Calculated properties

r²SCAN gives an O atom (neighbours Ga at 1.91 Å (which has 4 O), Ga at 1.92 Å (3 O), In at 2.24 Å (6 O); H at 2.28 Å; 1.93 Å from the defect) at an O vacancy with one H 3.7 Å away (charge 0; as H on metal; the missing O was bonded to 3 Ga; the metals nearest to the vacant site are Ga at 1.7 Å, In at 2.2 Å, In at 2.3 Å, In at 3.0 Å and Ga at 3.4 Å) in amorphous In-Ga oxide (In:Ga = 1:2) (remark: not checked against measurements; a learned potential made the glass; this form is never the stable one in HSE06) an isotropic ¹⁷O hyperfine coupling of -76.0 MHz, a principal ¹⁷O hyperfine value (smallest in size) of -64.0 MHz, a principal ¹⁷O hyperfine value (middle in size) of -65.0 MHz and a principal ¹⁷O hyperfine value (largest in size) of -100 MHz.
LAK on r2SCAN geometries gives an O atom (neighbours Ga at 1.89 Å (which has 4 O), Ga at 1.91 Å (3 O), In at 2.38 Å (6 O), In at 2.44 Å (7 O); 3.16 Å from the defect) at an O vacancy with one H 2.6 Å away (charge 0; as H on metal; the missing O was bonded to 2 In and 1 Ga; the metals nearest to the vacant site are Ga at 1.9 Å, In at 2.3 Å, In at 2.3 Å, Ga at 3.0 Å and In at 3.4 Å) in amorphous InGaO_x (In/Ga = 3/1) (remark: not checked against measurements; a learned potential made the glass; this form is never the stable one in HSE06) an isotropic ¹⁷O hyperfine coupling of -41.9 MHz, a principal ¹⁷O hyperfine value (smallest in size) of -31.5 MHz, a principal ¹⁷O hyperfine value (middle in size) of -31.6 MHz and a principal ¹⁷O hyperfine value (largest in size) of -62.6 MHz.
r²SCAN gives an O atom (neighbours Zn at 1.96 Å (which has 3 O), Zn at 2.05 Å (4 O), In at 2.19 Å (5 O), In at 2.26 Å (5 O); 2.94 Å from the defect) at an O vacancy holding one H (charge 0; as H on metal; the missing O was bonded to 1 Ga and 3 Zn; nearest metals Zn at 1.5 Å, Zn at 1.9 Å, Zn at 2.3 Å, Ga at 2.5 Å and In at 3.6 Å) in amorphous In-Ga-Zn oxide (In:Ga:Zn = 1:3:6) (remark: not checked against measurements; a learned potential made the glass; it may ionize in a larger cell; this form is never the stable one in HSE06) an isotropic ¹⁷O hyperfine coupling of -42.8 MHz, a principal ¹⁷O hyperfine value (smallest in size) of -35.0 MHz, a principal ¹⁷O hyperfine value (middle in size) of -35.2 MHz and a principal ¹⁷O hyperfine value (largest in size) of -58.2 MHz.
LAK on r2SCAN geometries gives an O atom (neighbours Ga at 2.03 Å (which has 4 O), Zn at 2.03 Å (4 O), In at 2.13 Å (4 O), In at 2.20 Å (6 O); 2.61 Å from the defect) at an O vacancy with one H 3.1 Å away (charge 0; as H on metal; the missing O was bonded to 2 In and 2 Ga; the metals nearest to the vacant site are Zn at 2.2 Å, In at 2.2 Å, In at 2.3 Å, In at 2.5 Å and Ga at 3.6 Å) in amorphous In-Ga-Zn oxide (In:Ga:Zn = 3:2:1) (remark: not checked against measurements; a learned potential made the glass; it may ionize in a larger cell; this form is never the stable one in HSE06) an isotropic ¹⁷O hyperfine coupling of -53.5 MHz, a principal ¹⁷O hyperfine value (smallest in size) of -44.8 MHz, a principal ¹⁷O hyperfine value (middle in size) of -45.0 MHz and a principal ¹⁷O hyperfine value (largest in size) of -70.7 MHz.